Simulation summary

compound & symmetry & case & functional & remark & substitution energy E_sub [eV] \\
\hline
LiTaO3 & Cmcm & Sn substituting for Ta, 1 in 6 & PBEsol & doubtful & 6.95 \\
In6Al2N5P3 & P1 & Ge_{Al} defect (next to 1 N), 1-in-4 replacement & HSE06 & doubtful: it includes the strain energy of another functional's geometry & 2.17 \\
L12 TaRh3 & - & W_{Rh} defect, 1-in-24 replacement & PET-OMAD-S (machine-learned potential) & - & 1.38 \\
Ti2NbIn & Fm-3m & Mn_{Ti} defect, 1-in-16 replacement & r2SCAN & doubtful: the cells may be in different spin or electronic states, so their differences needn't come from the stated change & 0.04 \\
Sc4C2SbP & P-6m2 & As_{Sb} defect, 1-in-4 replacement & LDA & doubtful: it includes the strain energy of another functional's geometry & -0.12 \\
PbCdSn2Te4 & P2/m & Sb substituting for Pb, 1 in 4 & BLYP & doubtful: it includes the strain energy of another functional's geometry & 1.12 \\
Fe6AlSi & P4/mmm & Ga_{Si} defect, 1-in-4 replacement & mBEEF & doubtful: it includes the strain energy of another functional's geometry & 0.15 \\
rutile germania & P42/mnm & Mg_{Ge} defect, 1-in-8 replacement & r²SCAN+D3(BJ) & - & 2.09 \\
U2N2Te & I4/mmm & O_{N} defect, 1-in-10 replacement & HSE06 & doubtful: it includes the strain energy of another functional's geometry & -2.52 \\
K3Ta2PbO9 & P-3m1 & Y substituting for K (site 1 of 2), 1 in 6 & PBEsol & - & -6.99 \\
Ca2Pd3Zn & R-3m & Y_{Ca} defect, 1-in-8 replacement & r²SCAN+SOC & - & -0.22 \\
BiCo2F9 & P321 & O_{F} defect (next to 1 Co), 1-in-27 replacement & PBEsol & not the ground state & 2.04 \\